{"compound": "SrCaRe2O6", "space_group": "Pmn21", "method": "r²SCAN", "density [g/cm³]": 8.16, "cohesive energy [eV/atom]": 5.90}
{"compound": "Re3Ta", "space_group": "Pm-3n", "method": "GGA-PBE", "density [g/cm³]": 19.20, "energy above competing phases [meV/atom]": 303, "cohesive energy [eV/atom]": 7.82, "states at Fermi level [per eV per atom]": 0.91, "experiment": "Re3Ta (I-43m): density = 19.3 g/cm³ (approximate)"}
{"compound": "Pd2CuTe2", "space_group": "Cmcm", "system": "spin-paired calculation", "method": "r²SCAN", "density [g/cm³]": 9.04, "cohesive energy [eV/atom]": 3.53, "states at Fermi level [per eV per atom]": 0.427}
{"compound": "Al2W7", "space_group": "I4/mmm", "system": "spin-paired calculation", "method": "r²SCAN", "density [g/cm³]": 15.85, "cohesive energy [eV/atom]": 6.89, "states at Fermi level [per eV per atom]": 0.80}
{"compound": "Al8NiFe4", "space_group": "I4/mmm", "method": "r²SCAN", "density [g/cm³]": 5.17, "energy above competing phases [meV/atom]": 16, "cohesive energy [eV/atom]": 4.31, "states at Fermi level [per eV per atom]": 0.14}
{"compound": "RuPS", "space_group": "P2_1/c", "method": "GGA-PBE", "density [g/cm³]": 5.91, "energy above competing phases [meV/atom]": -67, "cohesive energy [eV/atom]": 5.10, "experiment": "density = 6.04 g/cm³ (arsenopyrite type, 298 K, X-ray density)"}
{"compound": "GaCdEr", "space_group": "P-62m", "method": "r²SCAN", "density [g/cm³]": 9.06, "energy above competing phases [meV/atom]": -37, "states at Fermi level [per eV per atom]": 0.12}
{"compound": "GaGeTe", "space_group": "R-3m", "method": "r2SCAN+rVV10", "density [g/cm³]": 5.40, "energy above competing phases [meV/atom]": -3, "cohesive energy [eV/atom]": 3.48, "experiment": "density = 5.3 g/cm³ (rhombohedral, directly measured, below X-ray density)"}
{"compound": "OsCeSi", "space_group": "P4/nmm", "method": "r²SCAN", "density [g/cm³]": 9.71, "energy above competing phases [meV/atom]": -39, "cohesive energy [eV/atom]": 6.29, "states at Fermi level [per eV per atom]": 0.94}
{"compound": "IrLa3Si", "space_group": "Pmc2_1", "method": "GGA-PBE", "density [g/cm³]": 7.78, "energy above competing phases [meV/atom]": 52, "cohesive energy [eV/atom]": 5.53, "states at Fermi level [per eV per atom]": 0.81}
{"compound": "GaCaGeH", "space_group": "P3m1", "method": "GGA-PBE", "density [g/cm³]": 4.25, "energy above competing phases [meV/atom]": -10, "cohesive energy [eV/atom]": 3.06}
{"compound": "TlMoO4", "space_group": "I41/a", "method": "HSEsol", "density [g/cm³]": 7.51, "energy above competing phases [meV/atom]": 85}
{"compound": "ordered Rb0.5K1.5PtTe2", "space_group": "Pmmn", "method": "r2SCAN+rVV10", "density [g/cm³]": 5.66, "energy above competing phases [meV/atom]": 1, "cohesive energy [eV/atom]": 3.52}
{"compound": "LuRbS2", "space_group": "R-3m", "method": "r²SCAN", "density [g/cm³]": 5.16, "energy above competing phases [meV/atom]": -197, "cohesive energy [eV/atom]": 4.85}
{"compound": "CuYTe2", "space_group": "R3m", "method": "r²SCAN", "density [g/cm³]": 5.83, "cohesive energy [eV/atom]": 4.19}
{"compound": "Na5Cu3Au2O10", "space_group": "C2/m", "method": "r2SCAN+rVV10", "density [g/cm³]": 5.94}
{"compound": "AuSrLiGe", "space_group": "P3m1", "method": "GGA-PBE", "density [g/cm³]": 6.21, "energy above competing phases [meV/atom]": 318, "cohesive energy [eV/atom]": 2.79, "states at Fermi level [per eV per atom]": 0.42}
{"compound": "CoO2H", "space_group": "Pca2_1", "method": "r²SCAN", "density [g/cm³]": 5.59, "energy above competing phases [meV/atom]": 19, "cohesive energy [eV/atom]": 4.41, "experiment": "CoO2H (R-3m): density = 4.72 g/cm³"}
{"compound": "TcVKO5", "space_group": "C2/c", "method": "r²SCAN", "density [g/cm³]": 4.07, "cohesive energy [eV/atom]": 5.45}
{"compound": "Mo9Ba4S22", "space_group": "Cm", "method": "r2SCAN+rVV10", "density [g/cm³]": 4.72, "energy above competing phases [meV/atom]": 97, "cohesive energy [eV/atom]": 4.96}
{"compound": "CaNaC8", "space_group": "Cmmm", "method": "r2SCAN+rVV10", "density [g/cm³]": 2.65, "energy above competing phases [meV/atom]": 95, "cohesive energy [eV/atom]": 6.48, "states at Fermi level [per eV per atom]": 0.19}
{"compound": "ScIrGa", "space_group": "P-62m", "method": "r²SCAN", "density [g/cm³]": 10.01, "energy above competing phases [meV/atom]": 20, "cohesive energy [eV/atom]": 5.58, "states at Fermi level [per eV per atom]": 0.59}
{"compound": "NbFeLi2O6", "space_group": "R3", "method": "GGA-PBE", "density [g/cm³]": 4.33, "cohesive energy [eV/atom]": 5.31}
{"compound": "ScCuC", "space_group": "Pnma", "method": "r²SCAN", "density [g/cm³]": 5.87, "energy above competing phases [meV/atom]": 218, "cohesive energy [eV/atom]": 5.37, "states at Fermi level [per eV per atom]": 0.04}